monoclinic HfO2 (P2_1/c, no. 14), nitrogen–titanium complex (NO–TiHf), charge +2, spin 1/2, on the O site with 3 Hf at a mean 2.08 Å, about C1 symmetry, nucleus: O with 1 Ti at 1.93 Å and 2 Hf at 2.13 to 2.20 Å, 2.46 Å from the atom with the most spin by HSE06 hybrid DFT => net p spin on the atom (in its PAW sphere) 0.047 electrons
corundum (Al2O3), magnesium–zinc complex (MgAl–ZnAl), charge 0, spin 1, about C1 symmetry, nucleus: O with 2 Al at 1.84 to 1.94 Å, 1 Zn at 1.93 Å and 1 Mg at 2.06 Å, 2.92 Å from the atom with the most spin by HSE06 hybrid DFT => net p spin on the atom (in its PAW sphere) 0.301 electrons